Calculated properties

S₄SeSr₅ (C2/m, #12) | vdW-DF2 (remark: doubtful: it includes the strain energy of another functional's geometry) | formation energy per atom -2.5 eV atom⁻¹
C₂P₂Ti₃V (P6̄m2, #187), P-6m2 order with 15% unlike pairs | DFT (PBEsol) | formation energy per atom -1.0 eV atom⁻¹
sodium metaantimonate (Cmcm, #63) | WC (remark: doubtful: it includes the strain energy of another functional's geometry) | formation energy per atom -1.6 eV atom⁻¹
ScMnIr (Imma) | r2SCAN meta-GGA (remark: doubtful: it includes the strain energy of another functional's geometry) | formation energy per atom -0.7 eV atom⁻¹
As₄Ga₃In₅N₄ (R3m, #160) | PET-MAD-S 1.6 (machine-learned potential) | formation energy per atom -0.1 eV atom⁻¹
La2NiO4 (I4/mmm) | DFT (PBEsol) | formation energy per atom -2.7 eV atom⁻¹
CaZn2Ga (R-3m) | PET-OMAD-S (machine-learned potential) | formation energy per atom -0.2 eV atom⁻¹
intermetallic MnNi₃Co₃Pt (P4mm, #99) | HSE06 hybrid DFT (remark: doubtful: the cell isn't fully relaxed) | formation energy per atom -0.2 eV atom⁻¹